DFT results

PET-MAD, on structures that it relaxed and DFT didn't gives IrPt(31$\bar{3}$) [C2/m] (remark: on (31−3), O next to Ir, H to Pt) a barrier to splitting gaseous H2O by a learned potential, which relaxed the structures of 0.20 eV, a barrier to splitting adsorbed H2O by a learned potential, which relaxed the structures of 0.72 eV, a transition-state energy for splitting H2O by a learned potential, which relaxed the structures of 0.20 eV and an energy of H2O's fragments side by side by a learned potential, which relaxed the structures of -0.13 eV.
PET-MAD, on structures that it relaxed and DFT didn't predicts that NiZr$_7$Te$_{14}$(0001) [P$\bar{3}$] (remark: on (0001), next to Ni) has a barrier to splitting gaseous H2O by a learned potential, which relaxed the structures of 1.27 eV, a barrier to splitting adsorbed H2O by a learned potential, which relaxed the structures of 1.82 eV, a transition-state energy for splitting H2O by a learned potential, which relaxed the structures of 1.27 eV and an energy of H2O's fragments side by side by a learned potential, which relaxed the structures of 1.23 eV.
PET-MAD, on structures that it relaxed and DFT didn't predicts that the (100) surface of V5S8 [C2/m] (remark: on the first side of (100), O next to V, H to S) has a barrier to splitting gaseous H2O by a learned potential, which relaxed the structures of 0.67 eV, a barrier to splitting adsorbed H2O by a learned potential, which relaxed the structures of 1.20 eV, a transition-state energy for splitting H2O by a learned potential, which relaxed the structures of 0.67 eV and an energy of H2O's fragments side by side by a learned potential, which relaxed the structures of 0.30 eV.
PET-MAD, on structures that it relaxed and DFT didn't predicts that TaAg$_6$Al$_2$(001) [I4/mmm] (remark: on the second side of (001), next to Ag) has a barrier to splitting gaseous H2O by a learned potential, which relaxed the structures of 1.06 eV, a barrier to splitting adsorbed H2O by a learned potential, which relaxed the structures of 1.34 eV, a transition-state energy for splitting H2O by a learned potential, which relaxed the structures of 1.06 eV and an energy of H2O's fragments side by side by a learned potential, which relaxed the structures of 0.32 eV.